| formula | case | theory | remark | result |
|---|---|---|---|---|
| bond scission of adsorbed BHCl2 that gives BCl2* and H* on rhodium (111) | - | optB88-vdW//rev-vdW-DF2 | the same calculation in rev-vdW-DF2 missed its lab check | reaction barrier measured from the adsorbed reactant 0.06 eV; ETS relative to the gas-phase reactant -1.56 eV |
| bond scission of adsorbed C2H6 that gives C2H5* and H* on ruthenium (10-15) | - | optB88-vdW//rev-vdW-DF2 | the same calculation in rev-vdW-DF2 missed its lab check | reaction barrier measured from the adsorbed reactant 0.52 eV; ETS relative to the gas-phase reactant 0.03 eV |
| SiClF2* → SiClF* + F* on Ru/Si-terminated RuSi(110) with the CsCl structure | - | r2SCAN+rVV10//rev-vdW-DF2 | the same calculation in rev-vdW-DF2 missed its lab check | reaction barrier measured from the adsorbed reactant 1.33 eV |
| the reaction HI* → H* + I* on Al-terminated θ-CuAl2(001) | - | optB88-vdW//rev-vdW-DF2 | the same calculation in rev-vdW-DF2 missed its lab check | reaction barrier measured from the adsorbed reactant 0.07 eV; ETS relative to the gas-phase reactant -0.29 eV |
| Mo(CH2CHCHCH2)(CH2CHCHCH)* dissociation into Mo(CH2CHCHCH2)* and CH2CHCHCH* on Mo(110) | - | rev-vdW-DF2 | this method missed its lab check | reaction barrier measured from the adsorbed reactant 0.86 eV |
| the reaction TiHCl3* → TiCl3* + H* on Al-terminated γ-TiAl(110) | - | r2SCAN+rVV10//rev-vdW-DF2 | the same calculation in rev-vdW-DF2 missed its lab check; the slab's lower magnetic state isn't used | reaction barrier measured from the adsorbed reactant 0.60 eV |
| dissociation of adsorbed Ru(C2H5)F4 into Ru(C2H4)F4* and H* on Al-terminated RuAl(100) | - | rev-vdW-DF2 | this method missed its lab check | reaction barrier measured from the adsorbed reactant 2.15 eV |
| SiClN(C(CH3)(NCH3))(CH3)_ad → Me-amd_ad + SiCl_ad at the (100) surface of Ni2Si (δ phase, Ni-terminated, b < a < c) | Me-amd: N,N'-dimethylacetamidinate | rev-vdW-DF2 | this method missed its lab check | reaction barrier measured from the adsorbed reactant 0.60 eV |
| the reaction CH3C* → CH3* + C* on Co/Si-terminated CoSi(100) | - | optB88-vdW//rev-vdW-DF2 | the same calculation in rev-vdW-DF2 missed its lab check | reaction barrier measured from the adsorbed reactant 2.12 eV |
| MoNF* → MoN* + F* on the Mo/N-terminated β-Mo2N(001) surface | - | rev-vdW-DF2 | this method missed its lab check | reaction barrier measured from the adsorbed reactant 1.20 eV |
| F loss from TiF4* to give TiF3* and F* on the Si-terminated (111) facet of C54-type TiSi2 already carrying 8.8 Si adatoms per nm² | A = 1.36 nm² | r2SCAN+rVV10//rev-vdW-DF2 | the same calculation in rev-vdW-DF2 missed its lab check on clean surfaces' barriers; DFT didn't follow the whole path; the saddle is mainly another motion than the bond's breaking | reaction barrier measured from the adsorbed reactant 0.53 eV; Ea,rev (from separately adsorbed products) 0.70 eV; ETS relative to the gas-phase reactant 0.19 eV; transition-state destabilization relative to the clean surface, both energies referenced to the gas (positive = less stable) 0.31 eV |
| dissociation of adsorbed SiH2F2 into SiHF2* and H* on Si-terminated CoSi2(111) | - | optB88-vdW//rev-vdW-DF2 | the same calculation in rev-vdW-DF2 missed its lab check; the saddle is mainly another motion than the bond's breaking | reaction barrier measured from the adsorbed reactant 0.44 eV; ETS relative to the gas-phase reactant 0.16 eV |
| dissociation of adsorbed CH3O into HCHO* and H* on Si-terminated TaSi2(10-12) | - | rev-vdW-DF2 | this method missed its lab check | reaction barrier measured from the adsorbed reactant 1.55 eV |
| bond scission of adsorbed CH3OH that gives CH2OH* and H* on iridium (111) | - | optB88-vdW//rev-vdW-DF2 | the same calculation in rev-vdW-DF2 missed its lab check | reaction barrier measured from the adsorbed reactant 0.81 eV; ETS relative to the gas-phase reactant 0.08 eV |
| CH2OH* dissociation into CH2* and OH* on Co(0001) | - | rev-vdW-DF2 | this method missed its lab check | reaction barrier measured from the adsorbed reactant 0.52 eV |
| RhH(PF3)3(ads) → Rh(PF3)3(ads) + H(ads) on RhAl(110) with mixed Al/Rh termination | - | optB88-vdW//rev-vdW-DF2 | the same calculation in rev-vdW-DF2 missed its lab check | reaction barrier measured from the adsorbed reactant 0.10 eV |